Simulation summary

[PET-OMat-S (machine-learned potential)] monoclinic Co3NiGeSi3 in Pm, #6 (remark: doubtful: the cell and its end members may not have kept one structure): ΔE_mix vs. Pm Ni4GeSi3 and Pm Co4GeSi3 = -7.523 meV per atom